Simulation summary

We ran r2SCAN+rVV10 on a full inhibitor layer of methoxytrimethylsilane (bound by SiMe3(OMe) → SiC4H11O* + ½ H2) on bare Mo(110) slab (1.54 nm² cell, 2.6 molecules per nm²) and found that its work function Φ is 2.72 eV.
When the point defect Se_O in ZnO (neutral, 1e20 defects/cm³) is calculated with PBEsol (partly with r2SCAN force constants) + T-matrix and Boltzmann transport (remark: the same calculation in r2SCAN missed its lab check; the longest shear waves are probably too slow), the mode-averaged phonon-defect scattering rate at 0.5 THz with only the interatomic force constants (IFCs) perturbed is 0.016 ns⁻¹ and the mode-averaged phonon-defect scattering rate at 1 THz with only the interatomic force constants (IFCs) perturbed is 0.33 ns⁻¹.
We ran r2SCAN-D4//ωB97X-D3(BJ) on the gas-phase dissociation HfCpF2 → HfF2 + Cp (remark: not checked against measurements; the spin-orbit correction may lower a closed shell slightly too much) and found that its dissociation energy at 0 K is 4.43 eV.
We ran r2SCAN ΔSCF on r2SCAN+rVV10 geometries on a Si atom (in Cl5Si2; bonded to 3 Cl and Si) of reacted Si2Cl6 (split into Cl5Si2 (on Co) and Cl (on Co and Si)) on CoSi2(111) (bare, Si-Co-Si termination) (coverage 0.91 per nm²) (remark: not checked against measurements; other products may be lower) and found that its work-function-corrected Si 2p3/2 BE shift (adsorbate-free surface Φ added) relative to Si bonded to 3 Cl and Si in gas-phase Si2Cl6 is -2.24 eV, its initial-state contribution to the Si 2p3/2 core-level shift relative to Si bonded to 3 Cl and Si in gas-phase Si2Cl6 (work function of the adsorbate-free surface added) is -0.44 eV and its Si 2p3/2 binding-energy shift due to final-state screening (relative to Si with bonds to 3 Cl and Si in Si2Cl6 vapour, after adding the adsorbate-free surface's work function) is -1.80 eV.
When an In atom (neighbours O at 2.11, 2.12, 2.17, 2.20 and 2.26 Å; nearest metal In at 3.10 Å; 5.67 Å from the defect) at an O vacancy (charge +1; the missing O was bonded to 3 In; nearest metals In at 1.9 Å, In at 2.2 Å, In at 2.9 Å, Zn at 3.1 Å and Zn at 3.2 Å) in a-InZnO (In:Zn = 1:5) is calculated with HSE06 on r2SCAN geometries (remark: a learned potential made the glass; it may ionize in a larger cell; this form is never the stable one in HSE06), the s-channel spin population in the atom's projector augmented-wave sphere is 0.001 electrons, the np↑ − np↓ within the atomic PAW sphere is 0.000 electrons and the nd↑ − nd↓ in the atom's PAW sphere is 0.000 electrons.
We ran r2SCAN+rVV10 on polar orthorhombic (Pca21) HfO2 with Al on 6.25% of the cation sites, compensating vacancies on 1.56% of the O sites and uncompensated vacancies on 1.56% of the O sites (stress-free, one quasi-random Hf30Al2O62 cell) and found that its effective coordination number of aluminum is 5.1, its average bond distance of Al to its bonded neighbors is 1.905 Å, its effective coordination number of hafnium is 6.5, its average bond distance of Hf to its bonded neighbors is 2.124 Å, its effective coordination number of oxygen is 3.3 and its average bond distance of O to its bonded neighbors is 2.107 Å.
When substitutional Ge on the As sublattice at an anti-phase boundary on (110) in AlAs (F-43m) (after sliding sideways from the ideal structure, charge -1) is calculated with HSE06 on r2SCAN geometries (remark: not checked against measurements; the reference site may not be converged), the segregation energy at the site closest to the fault plane (negative = bound) is -0.518 eV.
When an In atom (with a share of the trapped electrons; neighbours O at 2.04, 2.10 and 2.25 Å; nearest metal Zn at 2.83 Å; 1.65 Å from the defect) at an O vacancy (charge 0; the missing O was bonded to 2 In and 2 Zn; nearest metals In at 1.6 Å, Zn at 1.8 Å, Zn at 2.1 Å, In at 2.3 Å and Ga at 3.7 Å) in a-InGaZnO (In:Ga:Zn = 5:1:6) is calculated with r2SCAN (remark: a learned potential made the glass), the s-electron gain inside the atomic sphere vs. the same atom with no defect is 0.11.
When HfCl4 on the clean diamond(100)-(2×1) surface with symmetric dimers (coverage 0.99 per nm², intact) is calculated with RPBE-D3//r2SCAN+rVV10 (remark: the same calculation in r2SCAN+rVV10 missed its lab check), the adsorption energy E_ads (negative = exothermic) is -1.21 eV.
We ran a collision-limit estimate on PBE0-D3(BJ) on the gas-phase reaction Ag(hfac)(C2Me2) → Ag(hfac) + butyne (C2Me2: 2-butyne, butyne: 2-butyne, hfac: hexafluoroacetylacetonato) (remark: not checked against measurements) and found that its log10(k∞,max/s⁻¹) at 200 °C is 5.2, its log10(k∞,max/s⁻¹) at 300 °C is 7.5 and its log10(k∞,max/s⁻¹) at 400 °C is 9.1.
We ran transition-state theory with Eckart tunneling on PW6B95-D3(BJ)//ωB97X-D3(BJ) on the gas-phase ligand exchange WH2Cp2 + Al(CH3)3 → WH(CH3)Cp2 + AlH(CH3)2 (remark: not checked against measurements) and found that its log₁₀ of the second-order rate constant (cm³ molecule⁻¹ s⁻¹) in the infinite-pressure limit at 100 °C is -35.2, its log₁₀ of the second-order rate constant (cm³ molecule⁻¹ s⁻¹) in the infinite-pressure limit at 200 °C is -31.1, its log₁₀ of the second-order rate constant (cm³ molecule⁻¹ s⁻¹) in the infinite-pressure limit at 300 °C is -28.3 and its log₁₀ of the second-order rate constant (cm³ molecule⁻¹ s⁻¹) in the infinite-pressure limit at 400 °C is -26.4.
When the reaction Rh(acac)(cod)* → Rh(cod)* + acac* on Rh(111) precovered with 3.8 NH per nm² (1.57 nm² cell, acac: acetylacetonate, cod: 1,5-cyclooctadiene) is calculated with rev-vdW-DF2 (remark: DFT didn't follow the whole path), the transition-state Rh–O bond length for the bond being broken is 2.37 Å, the abs(ν_imag) at the TS, rigid slab is 60 1/cm, the net Bader charge of the adsorbate at the transition state is -0.53 e and the ZPE correction to the forward barrier is -0.05 eV.
We ran ωB97M-V//ωB97X-D3(BJ) on gaseous Hf(NHMe)(OMe)3 (name: trimethoxo(methylamido)hafnium) (remark: the ion is at best metastable) and found that its Hf(6s) character of the attached electron's orbital at the anion's equilibrium geometry is 30 %, its Hf(5d) character of the attached electron's orbital at the anion's equilibrium geometry is 29 %, its weight of the relaxed anion's excess-electron orbital outside the span of the occupied free-atom shells is 28 % and its RMS radius of the excess-electron orbital in the relaxed anion is 2.7 Å.
We ran r2SCAN with spin–orbit coupling + Boltzmann transport with a constant mean free path on Hf3Si2 (P4/mbm) (r2SCAN structure) (remark: not checked against measurements) and found that its three-axis-averaged transverse orbital Δρ/ρ(0) at Bℓ = 100 T nm (ℓ the mean free path) is 1.4 %, its three-axis-averaged transverse orbital Δρ/ρ(0) at Bℓ = 1000 T nm (ℓ the mean free path) is 38 %, its longitudinal orbital magnetoresistance Δρ/ρ at Bℓ = 100 T nm, averaged over three axes is 0.45 % and its longitudinal orbital magnetoresistance Δρ/ρ at Bℓ = 1000 T nm, averaged over three axes is 8.2 %.
When an In atom (bonded to 5 O; 3.47 Å from the defect) at interstitial H (charge -1; as H on metal; nearest metals In at 1.8 Å, In at 2.2 Å, In at 2.5 Å, In at 3.0 Å and In at 3.2 Å) in a-InGaO (In:Ga = 2:1) is calculated with LAK on r2SCAN geometries (remark: such values missed their lab check, which had only other elements; a learned potential made the glass; usually not the lowest form at this charge; includes a lasting rearrangement of the glass), the C_Q (e²qQ/h) of ¹¹⁵In is 286 MHz.
We ran PBE0-D3(BJ) on the gas-phase reaction Ga(tBu)3 + NH3 → Ga(tBu)2(NH2) + isobutane (remark: not checked against measurements) and found that its 298 K reaction enthalpy is -85.8 kJ mol⁻¹ and its ΔS(298 K, 1 bar) for the reaction is 36 J/(mol K).